| Compound | Case | Theory | Remark | Result |
|---|---|---|---|---|
| bare W(110) surface | tetrakis(dimethylamido)hafnium adsorbed on a full inhibitor layer of dichlorodimethylsilane (bound by SiMe2Cl2 → SiC2H6* + 2 Cl*; 2.0 per nm²), 1.48 nm² cell | r2SCAN+rVV10 | the inhibitors move aside, over an unknown barrier | shortest distance from the molecule's H to the surface's W 2.26 Å; height of the precursor's Hf above the undisturbed layer's top heavy atom 2.0 Å; net Bader charge of the adsorbed molecule 0.05 e |
| amorphous HfO2 with 6.7 OH per nm² | reaction O-H* + Hf(NEtMe)4 → O-Hf(NEtMe)3* + HNEtMe (Hf(NEtMe)4 = tetrakis(ethylmethylamido)hafnium) at a full inhibitor layer of bis(dimethylamino)dimethylsilane (bound by SiMe2(NMe2)2 + H* → SiC4H12N* + C2H7N; 1.7 per nm²), 1.19 nm² cell, gas at 10 Pa | transition-state theory on optB88-vdW//r2SCAN+rVV10 | not checked against measurements; a surface atom is drawn up, over an unknown barrier; an unconfirmed saddle; one patch of a glass that a learned potential made; with estimated vibrations | log10 of the net rate per site in s⁻¹, ignoring competing reactions (150 °C) -10.9; log10 of the net rate per site in s⁻¹, ignoring competing reactions (250 °C) -9.9; log10 of the net rate per site in s⁻¹, ignoring competing reactions (350 °C) -9.2 |
| amorphous SiO2 with 4.1 OH per nm² | reaction O-[C3H9Si]* + Ni(dmap)2 → O-Ni(dmap)* + [C3H9Si]dmap (Ni(dmap)2 = bis(1-dimethylamino-2-propoxo)nickel) at a full inhibitor layer of (dimethylamino)trimethylsilane (bound by SiMe3(NMe2) + H* → SiC3H9* + C2H7N; 2.8 per nm²), 1.45 nm² cell, gas at 10 Pa | transition-state theory on HSE06-D3(BJ)//r2SCAN+rVV10 | not checked against measurements; a higher saddle may lie on the way; crowded by its periodic images; one patch of a glass that a learned potential made; the slab has a lower form; with estimated vibrations | log10 of the net rate per site in s⁻¹, ignoring competing reactions (150 °C) -31.0; log10 of the net rate per site in s⁻¹, ignoring competing reactions (250 °C) -26.1; log10 of the net rate per site in s⁻¹, ignoring competing reactions (350 °C) -22.7 |
| clean TiN(100) surface | MoCl5 adsorbed on a full inhibitor layer of diethyl disulfide (bound by Et2S2 → 2 C2H5S*; 2.8 per nm²), less one molecule per cell,, 1.78 nm² cell | r2SCAN+rVV10 | the adsorbed precursor is ionized, so this holds only at about one per cell | shortest distance from the molecule's Cl to the surface's Ti 3.39 Å; height of the precursor's Mo above the undisturbed layer's top heavy atom 0.8 Å; net Bader charge of the adsorbed molecule -0.88 e |